Calculated properties

With r2SCAN+rVV10, we obtain for the Pt(111)/wz-Al$_{0.86}$B$_{0.14}$N(0001)/Pt(111) heterostructure under short-circuit conditions (8-cation-layer monodomain film, zigzag-chain ordering of the minority cation, abrupt interfaces, face-centered cubic platinum strained to match) (remark: not checked against measurements) a mean bulk cation–anion polar displacement along the out-of-plane direction of 0.56 Å.
With r2SCAN+rVV10, we obtain for the Pt(111)/wz-AlN(0001)/Pt(111) heterostructure under short-circuit conditions (8 cation planes thick, fcc Pt strained to fit the film, abrupt single-domain model, with 1 N added for each outermost cation at its top interface, polarized away from the top interface) (remark: not checked against measurements) a mean bulk cation–anion polar displacement along the out-of-plane direction of 0.59 Å.